First-principles data

* Zr$_{3}$TiO$_{8}$ (P1, no. 1): r2SCANh ΔH$_{f}$ -3.65 eV atom⁻¹
* ScRhGe (Pnma): r2SCAN meta-GGA incompressibility 147 GPa